Task: estimate the r²SCAN result for In2PSb (space group No. 160).
Answer: ρ_calc 5.237 g/cm3, mean nearest-neighbour distance 2.650 Å, cell parameter a 4.403 Å, lattice parameter c 43.32 Å and average distance from the P site to its 4 nearest neighbors 2.629 Å

Q: What does OFR2 give for Zr2S (space group No. 194) (uniaxial [0001] strain of +0.75%)?
A: The volume per atom is 20.1 Å3/atom.